Calculated properties

compound & symmetry & system & method & remark & result \\
\hline
WN (tungsten mononitride) & Pm3̄m, cubic & Fe in an interstitial position (Feᵢ) & DFT-r2SCAN & - & Fe Bader charge 1.10 e; local magnetic moment on Fe 0 Bohr magnetons; V_rel 5.7 Å3; minimum Fe-N distance 2.02 angstrom \\
amorphous Ga₂O₃ & - & Ga atom (bonded to 4 O; 3.29 Å from the defect) (the lower in coupling of 2 such) at interstitial H (charge -1; as H on metal; nearest metals Ga at 1.6 Å, Ga at 1.8 Å, Ga at 3.3 Å, Ga at 3.3 Å and Ga at 3.4 Å) & DFT-r2SCAN & such values missed their lab check; a learned potential made the glass; usually not the lowest form at this charge; the sign means little, as η is near 1 & ⁷¹Ga quadrupolar coupling constant C_Q 12.8 MHz; asymmetry parameter of the nuclear quadrupole interaction 0.96 \\
amorphous indium-gallium oxide (1:5 In:Ga) & - & Ga atom (bonded to 5 O; 3.87 Å from the defect) at an O vacancy (charge 0; the missing O was bonded to 3 Ga; nearest metals Ga at 1.7 Å, Ga at 2.2 Å, Ga at 2.2 Å, Ga at 3.4 Å and Ga at 3.5 Å) & HSE06 on r2SCAN geometries & such values missed their lab check; a learned potential made the glass; includes a lasting rearrangement of the glass & ⁷¹Ga quadrupolar coupling constant C_Q 21.0 MHz \\
monoclinic HfO2 & P21/c & Ba on Hf's site next to Zr on Hf's site, charge -1, spin 1/2, about C1 symmetry & DD-PBE0 on HSE06 geometries & this charge is never the stable one & total barium spin population 0.02 electrons; total hafnium spin population -0.03 electrons; total oxygen spin population 1.00 electrons; total zirconium spin population 0.00 electrons \\
free-standing (100)-cut membrane of rutile-structured GeO₂ (P42/mnm) comprising 6 cationic layers & - & 2×2 surface unit cell, area 51 Å², HF adsorbed on both sides, 3 on each & one-shot HSE06 on r2SCAN+rVV10 orbitals and geometries & not checked against measurements; sensitive to the arrangement of H & ionization energy shift with respect to the bare film (referenced to the bulk band edge, average of both faces) -0.47 eV \\
reaction Al(CH₃)₂Cl₂* + Cu* → Al(CH₃)Cl₂* + Cu(CH₃)* on Al/Cu-terminated θ-CuAl₂(101) & - & - & rev-vdW-DF2 & a lower path, on which other bonds change too, may exist & d(Al–C) at the transition state for the bond being cleaved 3.60 angstrom; d(C–Cu) at the transition state for the incipient bond 1.99 angstrom; ν‡ (magnitude of the imaginary frequency, fixed slab) 55 1/cm; net Bader charge on the adsorbate in the activated complex -1.06 e; ΔZPE‡ (forward) -0.01 eV \\
Al₇BN₈ & Cm, monoclinic & Li at the B position (Li_B), alloy with an ordered atomic arrangement & r2SCAN with HSE06 band edges + a polaron self-interaction correction & the host's gap may be too narrow & (1−/2−) double acceptor level above the valence band 1.75 eV; (1−/2−) double acceptor level below the conduction band 3.33 eV \\
amorphous mixed oxide of indium, gallium and zinc in the atomic proportions 2:3:1 & - & In atom (bonded to 4 O and 1 H; to 5 O without the defect; 1.90 Å from the defect) at interstitial H (charge -1; as H on metal; nearest metals Ga at 1.6 Å, In at 1.9 Å, Ga at 2.9 Å, In at 3.3 Å and Ga at 3.4 Å) & DFT-r2SCAN & not checked against measurements; a learned potential made the glass; usually not the lowest form at this charge; includes a lasting rearrangement of the glass; without the cell's charged background, about 0.2 eV higher per unit of positive charge; with the core hole its sign may differ & initial-state ΔBE(In 1s) vs. the In mean in the defect-free film 0.68 eV; ΔEB(In 1s, initial state) with respect to the same site in the defect-free cell 0.51 eV \\
F adsorbed on clean InP(110), coverage 20.4 nm⁻² & - & removal of one surface atom as PF3(g), A = 1.47 nm² per surface cell & HSE06//r2SCAN+rVV10 & not checked against measurements; a rebuilt layer, which a real surface needn't reach; an upper bound & removal energy of the most easily removed site found, with surface species providing any ligands -0.10 eV \\
amorphous Si3N4 with 4.3 F and 4.3 NH per nm² & - & etch step (*N)SiF3 + CH3F(g) → *N(CH3) + SiF4(g) (CH3F breaking the last Si-N back bond; once the site has reacted with 2 HF), at the Si that starts bonded to F at 1.57, F at 1.58, F at 1.58 and N at 1.67 Å, whose 1.67 Å bond breaks, 1.16 nm² cell & RPBE//r2SCAN+rVV10 & not checked against measurements; one patch of a glass that a learned potential made; one site of one small amorphous model; the surface is metastable, as it has a lower form & energy of adsorption before reaction (negative = favourable) 0.01 eV \\
alpha-quartz SiO2 & P3221 & Hf on Si's site next to S on O's site, charge +3, spin 1/2, about C1 symmetry, nucleus: O with 2 Si at 1.59 to 1.64 Å, 3.89 Å from the atom with the most spin & PBEsol on HSE06 geometries & - & Fermi contact hyperfine coupling a_iso of ¹⁷O -4.12 MHz; axial component of the ¹⁷O hyperfine tensor, (A∥ − A_iso)/2 -1.03 MHz; ¹⁷O quadrupole coupling constant -5.42 MHz; Voronoi spin population of the atom 0.006 electrons \\
Cr/Ir(100), single adatom at a close-packed step & - & - & RPBE & the same calculation in r2SCAN+rVV10 missed its lab check on metal adatoms & E_ads(step foot) relative to the gas-phase atom (negative = exothermic) -4.113 eV \\
precursor complex for gas-phase conversion of Si(CH₃)₃(OCH₃) and SiCl(OSiH₃)₃ into SiCl(CH₃)₃ and Si(OCH₃)(OSiH₃)₃ & - & singlet; second reactant: a molecular model of a chloride; surface modeled: silica & r2SCAN-D4//ωB97X-D3(BJ) & not checked against measurements & relative enthalpy at 298 K (vs. separated reactants) -27.4 kJ mol⁻¹ \\
amorphous In-Ga-Zn oxide (In:Ga:Zn = 3:1:1) & - & In atom (bonded to 6 O at 2.09 to 2.34 Å), defect-free, quenched sample 6 & DFT-r2SCAN & such values missed their lab check, which had only other elements; a learned potential made the glass; the sign means little, as η is near 1 & ¹¹⁵In NQCC (C_Q) 166 MHz; asymmetry parameter of the nuclear quadrupole interaction 0.97 \\
wurtzite AlN & P63mc & Ge on Al's site next to Sc on Al's site, charge -1, atom: Ge with 3 N at 1.99 Å, part of the defect & HSE06 ΔSCF on r2SCAN geometries & such values missed their lab check & Ge 2p core-level binding energy shift relative to substitutional Ge on the Al site in charge state +1 -2.32 eV \\
hexagonal lanthanum sesquioxide & P3̄m1, trigonal & N–Y complex (N_O–Y_La), charge 0, spin 1/2, on the O site with 6 La at a mean 2.73 Å, about Cs symmetry, nucleus: La with 6 O at 2.36 to 2.72 Å and 1 N at 2.71 Å, 2.71 Å from the atom with the most spin, mean of 2 alike & DD-PBE0 on HSE06 geometries & - & Voronoi spin population of the atom 0.011 electrons \\